| formula | symmetry | theory | remark | magnetic moment [μB per atom] | experiment |
|---|---|---|---|---|---|
| ferroelectric LN | - | DFT-r2SCAN | - | 0.00 | - |
| Y2Ge | #189 | DFT-PBEsol | the magnetic order is undecided | 0.00 | - |
| Sr2Hf3O8 | #12 | DFT-r2SCAN | - | 0.00 | - |
| Ti6N5 | #12 | DFT-PBEsol | - | 0.00 | - |
| CaSb3 | #2 | DFT-r2SCAN | - | 0.00 | - |
| Rb2BaCr2O8 | R-3m | r²SCAN+U | - | 0.00 | - |
| SrCa2Ag4 | #71 | DFT-r2SCAN | - | 0.00 | - |
| CuIn3Se5 | #1 | r²SCAN+rVV10 | - | 0.00 | - |
| HgZnS2 | R3m | DFT-r2SCAN | - | 0.00 | - |
| BaMg2Sb2 | P-3m1 | DFT-r2SCAN | - | 0.00 | - |
| Li2CdGe | Fm-3m | DFT-r2SCAN | - | 0.00 | - |
| AuNb2Se6 | #12 | r²SCAN+rVV10 | - | 0.00 | - |
| ZnGeAsP | Cc | DFT-HSE06 | - | 0.00 | - |
| CoAl6Ge2 | #189 | r²SCAN+rVV10 | - | 0.00 | - |
| chalcopyrite-type CuPN2 | - | r²SCAN+rVV10 | - | 0.00 | - |
| tetragonal lithium amide | - | r²SCAN+D4 | - | 0.00 | - |
| SrCaAl2Si2N6 | #1 | rev-vdW-DF2 | - | 0.00 | - |
| BiIn3Te2 | P3m1 | r²SCAN+rVV10 | - | 0.00 | - |
| Pb2MgUO6 | #14 | DFT-r2SCAN | - | 0.00 | - |
| Ni3Sn-type Sc3In | - | r²SCAN+rVV10 | - | 0.47 | saturation moment per atom = 0.038 μB (approximate) |
| Cs2Ti5O11 | C2/m | r²SCANh | - | 0.00 | - |
| Mg6VO8 | #225 | r²SCAN+U | the magnetic order is undecided | 0.07 | - |
| K2NiF4-type Ca2GeO4 | I4/mmm | r²SCAN0 | - | 0.00 | - |
| CrB-type tantalum monoboride | - | DFT-r2SCAN | - | 0.00 | - |